| compound | symmetry | system | theory | remark | result |
|---|---|---|---|---|---|
| gaseous La(SiH3)3 | - | name: tris(silyl)lanthanum | binary-encounter-Bethe (BEB) theory on Hartree-Fock orbitals with an ωB97M-V threshold | not checked against measurements; Hartree-Fock's electronic state may differ from DFT's | maximum total electron ionization cross section σ_max 20.4 Å²; electron energy at the peak of the ionisation cross section 56 eV |
| 3C-SiC | F-43m | Ta on C's site, charge +3, Ta relaxed off the site, like an interstitial beside a vacancy | DFT (PBEsol) | - | interatomic distance from Ta to each of its 3 nearest C among the neighbours of Ta and of its original site 2.11 Å; longitudinal force constant between Ta and each of the 3 nearest C atoms neighboring it or its starting site 11.8 eV/Å²; interatomic distance from Ta to each of its 3 nearest Si among the neighbours of Ta and of its original site 2.34 Å; longitudinal force constant between Ta and each of the 3 nearest Si atoms neighboring it or its starting site 17.6 eV/Å²; 4th shortest Ta···Si contact distance among Si atoms adjacent to Ta or to its initial position 3.14 Å; Ta–Si bond-stretching force constant (4th closest Si atom among the neighbours of Ta and of its original site) -0.1 eV/Å² |
| BH3 on the bare cobalt (0001) surface | - | coverage 1.19 per nm², intact | vdW-DF2 | - | shortest B-Co bond length between adsorbate and surface 2.13 Å |
| SiMe3Cl adsorbed on fluorinated monoclinic HfO2(-111), with 18.3 F per nm² | - | coverage 0.76 per nm², intact | r²SCAN+rVV10 | the surface is metastable, as it has a lower form; a bond of the surface opens | shortest Cl-Hf bond length between adsorbate and surface 2.65 Å; largest change in d(Si–Cl) from the free to the adsorbed molecule 0.132 Å; largest change in d(Si–C) from the free to the adsorbed molecule -0.021 Å |
| N2H4 on freestanding 1L-MoS2 | - | coverage 0.72 per nm², intact | ωB97M-V//r²SCAN+rVV10 | not checked against measurements | adsorption energy E_ads (negative = exothermic) -0.28 eV |
| CH3NC(CH3)O adsorbed on the Ru (10-15) facet | - | - | r²SCAN+rVV10//rev-vdW-DF2 | the same calculation in rev-vdW-DF2 missed its lab check | E_form using CH4, NH3, H2O and H2 gases as references 1.30 eV |
| a-InGaZnO4 (low density, 5.24 g/cc) | - | Ga atom (neighbours O at 1.82, 1.84 and 1.90 Å; H at 1.56 Å; nearest metal Zn at 3.09 Å; 1.56 Å from the defect) at interstitial H (charge -1; as H on metal; nearest metals Ga at 1.6 Å, Zn at 3.1 Å, Zn at 3.2 Å, Ga at 3.2 Å and Zn at 3.3 Å) | LAK on r²SCAN geometries | such values missed their lab check; a learned potential made the glass; usually not the lowest form at this charge; the sign means little, as η is near 1 | C_Q (e²qQ/h) of ⁷¹Ga 23.2 MHz; EFG asymmetry parameter η 0.99 |
| methylated amorphous SiO2 (a model of SiOCH), with 2.8 Si-CH3 and 1.4 OH per nm² | - | reaction O-H* + SiH3Me → O-SiH2Me* + H2 (SiH3Me = methylsilane), 1.45 nm² cell | r²SCAN+rVV10 | this method missed its lab check on barriers; one patch of a glass that a learned potential made; the slab may have a lower form | ETS − EIS, with the adsorbed state as initial state (IS) 1.60 eV; energy of the transition state with respect to the separated reactants 1.20 eV |
| Al | Fm-3m | Mo on Al's site at the coherent twin boundary on (111), relative to its site in the bulk | PBEsol on rescaled r²SCAN geometries (VASP) | not checked against measurements; the reference site may not be converged | site energy ΔE in a hexagonal (ABA) stacking environment, 0.0 Å from the central plane of the planar defect -0.039 eV; E_site at d = 2.3 Å from the fault center (cubic layer) 0.224 eV |
| dissociation of adsorbed SiCl2F into adsorbed SiCl2 and adsorbed F on the Ru/Si-terminated (110) surface of CsCl-type RuSi | - | - | harmonic transition-state theory on RPBE//rev-vdW-DF2 | - | base-10 logarithm of the forward reaction rate constant in s⁻¹ at 200 °C 0.8; base-10 logarithm of the forward reaction rate constant in s⁻¹ at 300 °C 2.8; base-10 logarithm of the forward reaction rate constant in s⁻¹ at 400 °C 4.3; log10 of the reverse rate constant in s⁻¹ at 300 °C, per site at unit coverages 7.3 |
| AlN (aluminum nitride) | - | nitrogen on the aluminum site, net spin 1 μB at charge -3 and 0 μB at charge -4, in a metastable form at charge -3 | HISS | an unsure charge correction; such values missed their lab check | relaxation energy in charge state -3, from the equilibrium geometry of charge state -4 1.75 eV; relaxation energy in charge state -4, from the equilibrium geometry of charge state -3 1.33 eV |
| gas-phase dissociation CoCp(CO)(PH3)⁻ → Co(CO)(PH3) + Cp⁻ | - | - | ωB97M-V//ωB97X-D3(BJ) | not checked against measurements; the double hybrid and the other functionals disagree; spin-contaminated | D(0 K) 1.77 eV |